First-principles data

Compound; Case; Functional; Remark; Initial-state chemical shift of the O 1s binding energy from its mean in the defect-free film [eV]; Defect-induced initial-state shift in the O 1s binding energy of the same atom [eV]
amorphous Ga-Zn oxide (Ga:Zn = 5:1); "O atom (bonded to 3 Ga and 1 Zn; to 2 Ga and 1 Zn without the defect; 2.51 Å from the defect) at an O vacancy (charge +2; the missing O was bonded to 3 Ga; nearest metals Ga at 1.9 Å, Ga at 2.8 Å, Ga at 2.9 Å, Ga at 3.1 Å and Ga at 3.6 Å)"; r²SCAN; "not checked against measurements; a learned potential made the glass; includes a lasting rearrangement of the glass; without the cell's charged background, about 0.2 eV higher per unit of positive charge; with the core hole its sign may differ"; 0.67; 1.04
a-InGaZnO (In:Ga:Zn = 1:2:1); "O atom (bonded to 1 In, 1 Ga and 1 Zn; 3.85 Å from the defect) at interstitial H (charge +1; as a hydroxyl; nearest metals In at 2.6 Å, Zn at 2.7 Å, In at 2.8 Å, Zn at 2.9 Å and In at 3.0 Å)"; r²SCAN; "not checked against measurements; a learned potential made the glass; without the cell's charged background, about 0.2 eV higher per unit of positive charge; with the core hole its sign may differ"; -0.04; 0.12
gallium zinc oxide (amorphous, 1 Ga per 2 Zn); "O atom (bonded to 2 Ga and 1 Zn; 3.25 Å from the defect) at interstitial H (charge -1; as a hydroxyl; nearest metals Zn at 2.5 Å, Ga at 2.5 Å, Zn at 2.6 Å, Ga at 2.7 Å and Zn at 2.8 Å)"; r²SCAN; "not checked against measurements; a learned potential made the glass; it may ionize in a larger cell; metals trap two of the electrons, and in HSE06 such forms are almost never as stable as charge +1; without the cell's charged background, about 0.2 eV higher per unit of positive charge; with the core hole its sign may differ"; 0.20; -0.07
a-InGaZnO (In:Ga:Zn = 2:3:1); "O atom (bonded to 1 In and 2 Ga; 3.69 Å from the defect) at interstitial H (charge -1; as a hydroxyl; nearest metals Ga at 2.1 Å, Ga at 2.3 Å, In at 2.4 Å, Zn at 2.7 Å and Zn at 3.2 Å)"; r²SCAN; "not checked against measurements; a learned potential made the glass; the structure isn't a minimum in HSE06; metals trap two of the electrons, and in HSE06 such forms are almost never as stable as charge +1; without the cell's charged background, about 0.2 eV higher per unit of positive charge; with the core hole its sign may differ"; 0.12; 0.01